Calculated properties

When cubic La-Ni-Bi compound LaNiBi (space group F-43m, #216) (+3.6% shear strain between [001] and [110]) is calculated with HISS+SOC, the calculated smallest valence-to-conduction band gap at the same k-point is 0.903 eV, the E(ε) − E(0) is 2.872 meV/atom and the shear component of the stress tensor is 1.021 GPa.
When ZnS (space group R3m) is calculated with MS2, the calculated smallest valence-to-conduction band gap at the same k-point is 2.558 eV. When ZnS (zincblende, F-43m) is measured, the band gap is 3.8 eV (direct).
When SnSi5 (space group I-4m2) (+1.5% uniaxial strain along [001]) is calculated with revPBE0, the calculated smallest valence-to-conduction band gap at the same k-point is 1.679 eV.
When trigonal ordered MgS₀.₅Te₀.₅ (space group P3m1, #156) (+2.25% biaxial strain in the (0001) plane, other dimensions held) is calculated with DFT-PBEsol, the calculated smallest valence-to-conduction band gap at the same k-point is 1.454 eV.